Computed values

At the r2SCAN meta-GGA level, Ti migration by the interstitial mechanism in MoC in P-6m2 shows a q_Bader(Ti) at the transition state of 0.89 e, a m_Ti at the TS of 0 μ_B, a transition-state relaxation volume of 18.9 Å3, a shortest Ti-C interatomic distance at the saddle point of 1.96 Å and a shortest Ti-Mo interatomic distance at the saddle point of 2.24 Å.

At the rev-vdW-DF2 level, an ordered monolayer of the aminosilane C15H33NSi (O-H* + R-SiMe2(NMe2) → O-SiMe2R* + HNMe2, R = undec-10-enyl) on 4H-SiC(0001) with one OH on every top-layer Si atom (1-molecule cell, 3.05 molecules/nm²) (remark: this kind of calculation missed its lab check; on the hexagonally stacked one of this polytype's two terraces; such tilts were far too large; the reference surface relaxed to a lower form) shows a chain tilt θ_t away from the perpendicular to the surface of 51 degrees.